Computed values

CaLa2MgO5 [Immm] was studied in rSCAN, where its orientationally averaged effective hole mass (harmonic average) equals 1.381 m_e.
KTe2Zr [R3m] was studied in DFT-PBEsol, where its atomic volume equals 30 A^3/atom.
Sc2Te2ClBr [Cm] was studied in HSE06+BSE, where its EB of the lowest-lying direct exciton equals 1.018 eV and its energy of the lowest optically active exciton equals 1.930 eV.
B5CSm [P4mm] was studied in DFT-PBEsol, where its atomic volume equals 9 A^3/atom.
Ge3NiS4 [Pmmm] was studied in SevenNet-0 (machine-learned potential), where its atomic volume equals 18 A^3/atom.
Within HSE06+D3(BJ), C24H15PF6O8S8 [P-1] is found to have a calculated minimum direct band gap of 0.261 eV.
Within DFT-PBEsol, Ni2RhTa [P4/mmm] is found to have a C13 of 187.1 GPa, a C33 of 374.2 GPa, a C44 of 157.8 GPa, a Voigt-Reuss-Hill Poisson ratio ν_VRH of 0.287, a vL (polycrystal) of 5.740 km s⁻¹ and a transverse acoustic velocity vT in polycrystalline form of 3.136 km s⁻¹.
Within r2SCAN+rVV10+SOC, CPbTa3 [Cmcm] is found to have a heat of formation of -0.2 eV atom⁻¹.
Within DFT-HSE06, Bi2SbS2 [C2/m] (on the lattice of Bi2AsS2) is found to have a calculated band gap of 0.4 eV.
Within MACE-MPA-0 (machine-learned potential), BaO5SnZr [C2/c] is found to have an atomic volume of 17 A^3/atom.
Within SCAN, Ta4V6GeSi [P-3m1] (+1% biaxial strain in the (0001) plane) is found to have a near-Fermi-level density of states (DOS, window half-width ≈ 0.4 eV) of 1.058 states/eV per atom.
Pt3S4Se6Ti2 [P3m1] (under an applied pressure of 2 GPa) was studied in mBEEF, where its calculated band gap equals 0.0 eV.
Co2Pd3Ru [P3m1] was studied in rSCAN, where its net spin moment equals 0.4 μ_B/atom.
Within DFT-r2SCAN, MnPd2PtNi4 [P4/mmm] is found to have an atomic volume of 13 A^3/atom.
Within DFT-HSE06, Ag2Al6CoRu [P3m1] is found to have a near-Fermi-level density of states (DOS, window half-width ≈ 0.2 eV) of 0.274 states/eV per atom.
Al5BIn2N8 [Cm] was studied in DFT-r2SCAN, where its calculated minimum direct band gap equals 2.579 eV.